Calculated properties

Q: What does HSE06 with spin-orbit coupling give for alpha-lead tin tetrafluoride?
A: The Eg,dir − Eg (HSE06+SOC) is 0.12 eV and the SOC-induced band gap narrowing (HSE06) is 0.11 eV.

Q: What does HSE06 with spin-orbit coupling give for Hg3Se2S (C2)?
A: The Eg,dir − Eg (HSE06+SOC) is 0.04 eV and the SOC-induced band gap narrowing (HSE06) is 0.04 eV.